{"formula": "LaGdO2S", "sg": "P3m1", "case": "uniaxial [11-20] strain of -1.5%", "xc": "PBE", "cell volume per atom [Å³ per atom]": 19}
{"formula": "Si2GeSn", "sg": "P3m1", "case": "uniaxial [0001] strain of +1.5%", "xc": "r²SCAN", "average strain perpendicular to the loading direction [%]": -0.255}
{"formula": "Cu4Cl3Br", "sg": "P3m1", "xc": "PBE+SOC", "calculated band gap E_g [eV]": 0.6}
{"formula": "Sn2GeMgO4", "case": "sheet", "xc": "PBEsol", "mean nearest-neighbour (NN) spacing [Å]": 2.025, "vertical height h between the lowest and highest atoms [Å]": 2.349, "length of lattice vector a [Å]": 4.004, "lattice constant b [Å]": 7.063, "⟨d_NN⟩ (Mg site, 4-fold coordination) [Å]": 1.985}
{"formula": "MnCrAsCl", "sg": "P3m1", "case": "under 4 GPa pressure", "xc": "PBEsol", "net magnetic moment μ [Bohr magnetons per atom]": 1.7}
{"formula": "PbCl2", "sg": "Fm-3m", "case": "+3% uniaxial strain along [110]", "xc": "GW (G0W0 from PBEsol)", "calculated band gap E_g [eV]": 4.5, "expt.": "unstrained PbCl2 (orthorhombic, Pnma): band gap 4.86 eV (5 K, from n=1 and n=2 excitons, assumed hydrogenic, exciton series)"}
{"formula": "wurtzite BP", "xc": "RPBE", "electron effective mass [m0]": 0.35, "expt.": "BP (zincblende, F-43m): electron mass 0.67 m_e (300 K)"}
{"formula": "HgBiO2", "sg": "R-3m", "xc": "r²SCAN", "DOS within ~0.2 eV of E_F [states/eV per atom]": 0.530, "average Fermi velocity [10⁵ m/s]": 3.455}